Relaxed structures from a DFT study of the reaction CHCCHC* → CCHC* + CH* on Ir(111) precovered with 5.8 O per nm²

They can include metastable forms and reference structures, such as a clean host or a free molecule. Learned potentials proposed many of the starting structures, and made any amorphous part.

A slab (Ir96O6), relaxed in rev-vdW-DF2 with the first 64 atoms held:
102
Lattice="10.9144 0 0 -5.4572 9.4522 0 0 0 27.5" pbc="T T F"
Ir 1.364 0.788 6
Ir 4.093 0.788 6
Ir 6.822 0.788 6
Ir 9.55 0.788 6
Ir 0 3.151 6
Ir 2.729 3.151 6
Ir 5.457 3.151 6
Ir 8.186 3.151 6
Ir -1.364 5.514 6
Ir 1.364 5.514 6
Ir 4.093 5.514 6
Ir 6.822 5.514 6
Ir -2.729 7.877 6
Ir 0 7.877 6
Ir 2.729 7.877 6
Ir 5.457 7.877 6
Ir 0 0 8.228
Ir 2.729 0 8.228
Ir 5.457 0 8.228
Ir 8.186 0 8.228
Ir -1.364 2.363 8.228
Ir 1.364 2.363 8.228
Ir 4.093 2.363 8.228
Ir 6.822 2.363 8.228
Ir -2.729 4.726 8.228
Ir 0 4.726 8.228
Ir 2.729 4.726 8.228
Ir 5.457 4.726 8.228
Ir -4.093 7.089 8.228
Ir -1.364 7.089 8.228
Ir 1.364 7.089 8.228
Ir 4.093 7.089 8.228
Ir 0 1.575 10.456
Ir 2.729 1.575 10.456
Ir 5.457 1.575 10.456
Ir 8.186 1.575 10.456
Ir -1.364 3.938 10.456
Ir 1.364 3.938 10.456
Ir 4.093 3.938 10.456
Ir 6.822 3.938 10.456
Ir -2.729 6.301 10.456
Ir 0 6.301 10.456
Ir 2.729 6.301 10.456
Ir 5.457 6.301 10.456
Ir -4.093 8.665 10.456
Ir -1.364 8.665 10.456
Ir 1.364 8.665 10.456
Ir 4.093 8.665 10.456
Ir 1.364 0.788 12.684
Ir 4.093 0.788 12.684
Ir 6.822 0.788 12.684
Ir 9.55 0.788 12.684
Ir 0 3.151 12.684
Ir 2.729 3.151 12.684
Ir 5.457 3.151 12.684
Ir 8.186 3.151 12.684
Ir -1.364 5.514 12.684
Ir 1.364 5.514 12.684
Ir 4.093 5.514 12.684
Ir 6.822 5.514 12.684
Ir -2.729 7.877 12.684
Ir 0 7.877 12.684
Ir 2.729 7.877 12.684
Ir 5.457 7.877 12.684
Ir 0.011 0.005 14.922
Ir 2.723 0.003 14.87
Ir 6.824 2.341 14.934
Ir 1.365 2.351 14.922
Ir 4.108 2.355 14.897
Ir 9.537 2.37 14.935
Ir -2.709 4.735 14.933
Ir 0.003 4.73 14.869
Ir 2.716 4.715 14.893
Ir 5.461 4.723 14.878
Ir -4.079 7.08 14.896
Ir -1.361 7.106 14.909
Ir 1.35 7.097 14.915
Ir 4.096 7.105 14.893
Ir -0.014 9.441 14.908
Ir 2.727 9.448 14.868
Ir 2.75 1.603 17.113
Ir 1.44 3.95 17.122
Ir 4.094 3.986 17.064
Ir 6.782 3.961 17.072
Ir 0.067 6.341 17.149
Ir 2.723 6.305 17.058
Ir 5.417 6.276 17.065
Ir -4.106 8.632 17.113
Ir 1.364 8.588 17.147
Ir 4.121 8.593 17.122
Ir 0.112 1.51 17.171
Ir 5.455 1.646 17.2
Ir 8.181 1.597 17.191
Ir -1.386 3.931 17.19
Ir -2.791 6.268 17.2
Ir -1.354 8.658 17.22
O 6.822 0.702 18.426
O 9.586 0.704 18.413
O 0.09 3.161 18.413
O -1.287 5.556 18.425
O 4.046 0.867 18.465
O -2.821 7.876 18.466
